Task: estimate the BEEF-vdW result for α-O (uniaxially strained by +2% along [010], zero transverse strain) (remark: doubtful: a reported test of magnetic order or of stability may not show what is said of it).
Answer: magnetic moment 1.0 μB per atom

Q: What does HSE06 give for Sn4Si3Ge (No. 156) (-1.5% isotropic strain within the (0001) plane)?
A: The calculated smallest direct gap is 0.971 eV, the energy relative to the unstrained cell is 6.272 meV/atom and the mean in-plane stress, positive in tension is -2.433 GPa.

Task: estimate the rMS-RPBEl result for In2AlGaP2As2 (No. 1) (remark: doubtful: it includes the strain energy of another functional's geometry).
Answer: energy relative to the P2 order 5.533 meV/atom

Q: What does PET-OMAD-S (machine-learned potential) give for Cd2LaRh (No. 63) (remark: doubtful: it relaxed to a cell whose proportions differ from the given one's by over 8%)?
A: The volume is 22 Å³ per atom.

Task: estimate the PBEsol result for Ru2CuAl6 (No. 12).
Answer: density of states within about 0.2 eV of the Fermi level 0.212 states/eV per atom

Q: What does PBEsol give for Mn4GaSi3 (No. 146)?
A: The magnetic moment is 0.6 μB per atom.

Q: What does HSE06 give for ZrTiPt2Si2 (No. 160)?
A: The elastic constant C33 is 298.8 GPa, the elastic constant C44 is 69.08 GPa, the Poisson's ratio (Hill average) is 0.310, the longitudinal speed of sound in a polycrystal is 5.540 km/s, the transverse speed of sound in a polycrystal is 2.905 km/s and the elastic Debye temperature is 371.0 K.

Task: estimate the MACE-MPA-0+D3(BJ) (machine-learned potential) result for YLuZn2P2O2 (No. 10).
Answer: volume 16 Å³ per atom